Q: What does PBEsol give for W2Co3Pt4 (space group C2/m)?
A: The compression modulus is 290 GPa.

Q: What does r²SCAN give for the (010) surface of MnRhP (space group Pnma) (3.6 Å film)?
A: The mean density of states in a window of roughly ±0.2 eV centred on E_F is 0.391 states/eV per atom, the spin polarization near the Fermi level is 22.27 % and the maximum spin magnetic moment on a single atom is 4.166 μ_B.

Task: estimate the r²SCANh result for a Mn dopant on a Zn site (MnZn) (site 3 of 4) in Cd3Zn4O7 (space group Cm) (1 in 12) (remark: doubtful).
Answer: calculated largest energy gap near the Fermi level 0.502 eV and calculated energy of the lowest unoccupied state relative to the highest occupied state 0.502 eV

Task: estimate the mBEEF result for a (100)-cut slab of Mg2Zn2Al (about 13 Å thick (on the ordered crystal's own axes), with Ca for the outermost Mg).
Answer: mean density of states in a window of roughly ±0.2 eV centred on E_F 0.402 states/eV per atom

Q: What does r²SCAN+D3(BJ)-ATM give for a neutral vacancy on the As sublattice (VAs) (site 3 of 4) in InAl5P2As4 (space group P1) (24-atom cell, from the pure elements)?
A: The ΔE_f is 3.98 eV.

Task: estimate the r²SCAN result for a S dopant on a P site (SP) in CuAl3P2Se2 (space group P-4m2) (1 in 8).
Answer: lattice parameter a 3.896 Å, lattice constant c 11.05 Å, ⟨d⟩ from the doped site to its 4 NNs 2.434 Å and ΔV_atom/V_atom -0.436 %

Q: What does TASK give for BaPbHfZrO6 (space group Cm)?
A: The calculated electronic band gap is 4.96 eV.

Q: What does PBEsol give for a (001)-cut slab of ordered Sc0.5Al0.5N (about 8 Å thick ({100} on the underlying cubic axes), with Ga for the outermost Sc)?
A: The calculated electronic band gap is 0.59 eV.

Q: What does r²SCAN give for the ordered Cd0.2Hg0.8Se0.2Te0.8 (010) surface (space group Imm2) (6.8 Å film)?
A: The ionization energy is 5.10 eV.

Q: What does PBEsol give for the GaSb (10-11) surface (space group R-3m) (11.1 Å film)?
A: The mean density of states in a window of roughly ±0.2 eV centred on E_F is 0.421 states/eV per atom.

Q: What does HSE06 give for the V2Sn (100) surface (space group I4/mmm) (6.5 Å film)?
A: The work function φ is 3.77 eV.

Task: estimate the PBEsol result for an In dopant on a Zn site (InZn) (site 1 of 2) in ordered Mg0.4Cd0.2Zn0.4Te (space group P1) (1 in 6) (remark: doubtful).
Answer: net spin magnetic moment per cell 0.106 μ_B and maximum spin magnetic moment on a single atom 0.023 μ_B

Task: estimate the MS-B86bl result for a nanosheet of Zr2TaSnSe8.
Answer: work function φ 5.30 eV

Task: estimate the r²SCAN result for ordered Mg0.125Zn0.875Se0.25Te0.75 (space group Cm).
Answer: calculated largest energy gap near the Fermi level 1.657 eV and calculated energy of the lowest unoccupied state relative to the highest occupied state 1.657 eV

Q: What does LDA give for Cd substituting for In in InNbO4 (space group P2/c) (1 in 4)?
A: The net spin magnetic moment per cell is 0.989 μ_B and the maximum spin magnetic moment on a single atom is 0.115 μ_B.

Q: What does SOGGA give for the (100) surface of La3Co (space group Pnma) (10.4 Å film)?
A: The work function φ is 2.96 eV.

Task: estimate the r²SCAN+SOC result for the HfV3C4 (11-20) surface (space group R-3m) (6.0 Å film) (remark: doubtful: it includes the strain energy of another functional's geometry).
Answer: E_surf 3.08 J/m²

Task: estimate the rev-vdW-DF2 result for a Sn dopant on an As site (SnAs) in La2Pd2PAsO2 (space group P4mm) (1 in 4) (remark: doubtful: it includes the strain energy of another functional's geometry).
Answer: energy of substitution 0.37 eV

Q: What does r²SCAN give for La2NiPtO6 (space group P2_1/c)?
A: The magnetization M is 0.20 μ_B/atom.

Task: estimate the r²SCAN+D4 result for the Ga4N2PAs (010) surface (space group Cm) (5.3 Å film) (remark: doubtful: it includes the strain energy of another functional's geometry).
Answer: E_surf 0.70 J/m²

Q: What does HSE06 give for a neutral vacancy on the Ge sublattice (VGe) in SrGeN2 (space group P2_1/c) (32-atom cell)?
A: The calculated largest energy gap near the Fermi level is 1.393 eV, the calculated energy of the lowest unoccupied state relative to the highest occupied state is 1.393 eV, the net spin magnetic moment per cell is 4 μ_B and the maximum spin magnetic moment on a single atom is 0.764 μ_B.

Task: estimate the HSE06 result for the ordered LaP0.5As0.5 (11-20) surface (space group R-3m) (4.3 Å film).
Answer: calculated lowest direct band-gap energy E_dir 1.661 eV

Q: What does PBEsol give for KSnH (space group Ama2)?
A: The hole effective mass m_h* harmonically averaged over directions is 0.421 mₑ, the G_VRH is 9.25 GPa, the aggregate Young's modulus Y (VRH) is 23.25 GPa, the VRH Poisson's ratio is 0.257 and the aggregate compressional wave velocity V_P is 2.927 km s⁻¹.

Task: estimate the r²SCAN+SOC result for a neutral Sc antisite on the Ru site (ScRu) in Sc3Ru2Ni (space group P4/mmm) (24-atom cell, from the pure elements).
Answer: ΔE_f 1.90 eV

Q: What does r²SCAN+D3(BJ)-ATM give for the (010) surface of Ag2InSe2S (space group Cc) (12.5 Å film)?
A: The work function φ is 5.92 eV.

Q: What does r²SCAN+SOC give for Sr6Rh2Ag (space group P-31m) (remark: doubtful: it includes the strain energy of another functional's geometry)?
A: The ΔH_f is -0.16 eV/atom.

Q: What does WC give for Sr2MgV2O8 (space group R-3m) (remark: doubtful: it includes the strain energy of another functional's geometry)?
A: The ΔH_f is -2.70 eV/atom.

Q: What does PET-OMat-S (machine-learned potential) give for Fe6SiSnGe (space group P-6)?
A: The G_VRH is 36.84 GPa, the aggregate Young's modulus Y (VRH) is 100.6 GPa, the highest Γ-point phonon frequency of the simulation cell is 411.0 1/cm, the excess enthalpy over a mechanical mixture of P-62m Fe6SiGe2 and P-62m Fe6SiSn2 is 13.38 meV/atom, the VRH Poisson's ratio is 0.366 and the aggregate compressional wave velocity V_P is 4.751 km s⁻¹.

Q: What does PET-OMAD-S (machine-learned potential) give for a Sb dopant on a Bi site (SbBi) (9-fold site) in Sr5Bi3O (space group Fmmm) (1 in 12)?
A: The energy of substitution is -0.32 eV.

Task: estimate the PBEsol result for Mn substituting for Al in Co2AlSi2 (space group P-3m1) (1 in 6).
Answer: mean density of states in a window of roughly ±0.4 eV centred on E_F 0.372 states/eV per atom, spin polarization near the Fermi level 2.75 %, net spin magnetic moment per cell 3.618 μ_B and maximum spin magnetic moment on a single atom 2.915 μ_B

Q: What does r²SCAN+rVV10 give for Nb3W3PtAl (space group R3) (remark: doubtful: it includes the strain energy of another functional's geometry)?
A: The excess enthalpy over a mechanical mixture of Pm-3 W6PtAl and Pm-3 Nb6PtAl is 55.69 meV/atom.

Task: estimate the HISS result for Sn substituting for Cr in C40 CrSi2 (space group P6222) (1 in 9).
Answer: calculated energy of the lowest unoccupied state relative to the highest occupied state 0.059 eV